Crystal  System  Method  Remark  Result
amorphous SiO<sub>2</sub> with 4.1 OH groups/nm²  N atom (in a molecule with no bond to the surface; bonded to 2 C and Si; accepting an H bond from O) of intact adsorbed trimethyl(pyrrolidino)silane, coverage 0.69 per nm²  HSE06 ΔSCF on r²SCAN+rVV10 geometries  its lab check passed, but had no case like this; one small patch, and a learned potential made the glass; the surface is metastable, as it has a lower form; at best metastable, as a reacted form is lower  binding energy E<sub>b</sub> of the nitrogen 1s level with respect to the vacuum level of the surface without adsorbates (calibrated to one measured line) 404.30 eV
β-Si3N4(0001) with 6.0 NH2 and 6.0 NH per nm²  N atom (in C9H17N2Zr; bonded to 2 C and Zr; accepting an H bond from N; one of 2 alike) of the adsorbed product of the step N-H* + ZrCp(NMe2)3 → N-Zr(C5H5)(NMe2)2* + HNMe2, coverage 0.67 per nm²  HSE06 ΔSCF on r²SCAN+rVV10 geometries  its lab check passed, but had no case like this; the product may have lower forms  binding energy E<sub>b</sub> of the nitrogen 1s level with respect to the vacuum level of the surface without adsorbates (calibrated to one measured line) 401.86 eV; N 1s core-level shift with respect to the substrate line 1.43 eV
bare NiSi(010), in the setting Pnma, whose b is the shortest axis  N atom (bonded to 2 H and N, and to Si of the surface) of intact adsorbed N2H4, coverage 0.89 per nm²  r²SCAN ΔSCF on r²SCAN+rVV10 geometries  its lab check passed, but had no case like this; the thin slab distorts; the surface is metastable, as it has a lower form; at best metastable, as a reacted form is lower  BE(N 1s) relative to the Fermi edge with single-line experimental calibration 401.53 eV
monoclinic HfO2(010) between TiN(001) electrodes with 3.7 more O per nm²  N atom (bonded to 5 Ti at 2.02 to 2.13 Å; 2.7 Å from the defect's centre; 2.3 Å into the electrode from the electrode's outer plane) at Si on Ti's site (0.4 Å outside the electrode's outer plane) in a stack  r²SCAN ΔSCF  atoms' shifts narrowly missed their lab check; one small model of the interface  N 1s XPS peak position in binding energy (E<sub>F</sub> = 0, calibrated to one measured peak) 396.61 eV; ΔBE of N 1s (reference: mean line inside the electrode, defect absent) -0.55 eV
amorphous HfO<sub>2</sub> with 6.7 OH groups/nm²  N atom (in C8H25N4Sn; bonded to 2 C and Sn) of reacted Sn(NMe2)4 (turned into C8H25N4Sn (with H from the slab, on Hf and O)), coverage 0.84 per nm²  PBEsol ΔSCF on r²SCAN+rVV10 geometries  its lab check passed, but had no case like this; one small patch, and a learned potential made the glass; other products may be lower  binding energy E<sub>b</sub> of the nitrogen 1s level with respect to the vacuum level of the surface without adsorbates (calibrated to one measured line) 402.58 eV
adsorbate-free Ir (111) facet  N atom (bonded to 2 C and Zr, and to Ir of the surface; one of 2 alike) of intact adsorbed Zr(NMe2)4, coverage 0.98 per nm²  RPBE ΔSCF on r²SCAN+rVV10 geometries  its lab check passed, but had no case like this  BE(N 1s) relative to the Fermi edge with single-line experimental calibration 398.00 eV
bare AlN(10-10)  N atom (in C2H6N; bonded to 2 C, and to Al of the surface) of reacted SiMe2(NMe2)2 (split into C4H12NSi (on Al and N) and C2H6N (on Al)), coverage 1.08 per nm²  r²SCAN ΔSCF on r²SCAN+rVV10 geometries  its lab check passed, but had no case like this; other products may be lower  binding energy E<sub>b</sub> of the nitrogen 1s level with respect to the vacuum level of the surface without adsorbates (calibrated to one measured line) 402.43 eV; N 1s core-level shift with respect to the substrate line 1.32 eV; initial-state component of the N 1s binding energy shift with respect to the substrate line 0.57 eV; core-hole screening contribution to the N 1s BE shift relative to the substrate signal 0.75 eV
GaN(10-10), with one F on each top Ga and one H on each top N  surface N atom (bonded to 4 Ga; 2.5 Å below the surface's top heavy atom; one of 6 alike)  HSE06 ΔSCF on r²SCAN+rVV10 geometries  its lab check passed, but had no case like this  binding energy E<sub>b</sub> of the nitrogen 1s level with respect to the vacuum level on a scale anchored to one measured peak 404.05 eV; N 1s core-level shift with respect to the substrate line 0.17 eV
Ru(0001) slab with an ordered (2×2) overlayer of O adatoms in threefold hcp positions (¼ monolayer)  N atom (bonded to 2 H and N, and to Ru of the surface) of intact adsorbed N2H4, coverage 0.99 per nm²  r²SCAN ΔSCF on r²SCAN+rVV10 geometries  -  BE(N 1s) relative to the Fermi edge with single-line experimental calibration 400.41 eV
gaseous pentakis(dimethylamido)niobium (Nb(NMe2)5)  N atom (bonded to 2 C and Nb; N-C 1.45 Å, N-Nb 1.99 Å), isolated molecule  RPBE ΔSCF on r²SCAN+rVV10 geometries  its lab check passed, but lacked some of these elements  binding energy E<sub>b</sub> of the nitrogen 1s level with respect to the vacuum level on a scale anchored to one measured peak 403.05 eV; shift in N 1s core ionisation energy relative to nitrogen attached to 3 H in NH<sub>3</sub> gas -2.47 eV
clean (0001)-oriented α-Al<sub>2</sub>O<sub>3</sub> surface  N atom (in C2H6N; bonded to 2 C, and to Al of the surface) of the adsorbed product of the step SiMe2(NMe2)2 → SiMe2(NMe2)* + NMe2*, coverage 0.73 per nm²  HSE06 ΔSCF on r²SCAN+rVV10 geometries  its lab check passed, but had no case like this; the product may have lower forms  binding energy E<sub>b</sub> of the nitrogen 1s level with respect to the vacuum level of the surface without adsorbates (calibrated to one measured line) 401.65 eV
adsorbate-free Mo (110) facet  N atom (in C4H12NSi; bonded to 2 C and Si, and to Mo of the surface) of reacted SiMe3(NMe2) (split into C4H12NSi (on Mo) and CH3 (on Mo)), coverage 0.89 per nm²  r²SCAN ΔSCF on r²SCAN+rVV10 geometries  its lab check passed, but had no case like this; other products may be lower  BE(N 1s) relative to the Fermi edge with single-line experimental calibration 399.14 eV
TiN(111), with a full layer of O in the places of the next N, and H on one O in three  N atom (in a molecule with no bond to the surface; bonded to H and 3 C; donating an H bond to O) of intact adsorbed NMe3, coverage 1.08 per nm²  r²SCAN ΔSCF on r²SCAN+rVV10 geometries  its lab check passed, but had no case like this; an idealized termination; the hole is probably overscreened in this small cell; a charge-transfer final state, so the main line may lie higher  BE(N 1s) relative to the Fermi edge with single-line experimental calibration 402.74 eV; N 1s core-level shift with respect to the substrate line 5.53 eV; core-hole screening contribution to the N 1s BE shift relative to the substrate signal 2.51 eV
bare (001) surface of C54-TiSi<sub>2</sub>  N atom (in C2H6NSn; bonded to 2 C and Sn) of reacted Sn(NMe2)4 (split into C2H6NSn (on Si and Ti), 2 × C2H6N (on Ti) and C2H6N (on Si)), coverage 0.64 per nm²  r²SCAN ΔSCF on r²SCAN+rVV10 geometries  its lab check passed, but had no case like this; the thin slab distorts; the surface is metastable, as it has a lower form; other products may be lower  BE(N 1s) relative to the Fermi edge with single-line experimental calibration 397.80 eV